DFT results

* Si0.5Ge0.5(100)-(2×1), with one H on each dimer atom, reaction Si-H* + MoO2Cl2 → Si-(MoO2Cl2·H)*, 1.22 nm² cell: r²SCAN+rVV10 (remark: one random arrangement of the alloy) H–Mo bond length of the newly formed bond in the product 1.69 Å, O–Si bond length of the newly formed bond in the product 1.66 Å
* bare Mo(110), reaction MoO2Cl2 → MoO2Cl* + Cl* at a full inhibitor layer of pinacolborane (bound by HBpin → BC6H12O2* + ½ H2; 2.6 per nm²), 1.54 nm² cell, gas at 10 Pa: transition-state theory on optB88-vdW//r²SCAN+rVV10 (remark: not checked against measurements; from a constrained structure, not a true saddle; its electronic state is in doubt; other bonds change too; the adsorbed precursor is ionized, so this holds only at about one per cell; the top may be a constrained point on the way into the layer; with estimated vibrations) log₁₀ of the net reaction rate per surface site (s⁻¹) at 250 °C, side reactions ignored -5.1, log₁₀ of the net reaction rate per surface site (s⁻¹) at 400 °C, side reactions ignored -4.1, log₁₀ of the net reaction rate per surface site (s⁻¹) at 550 °C, side reactions ignored -3.4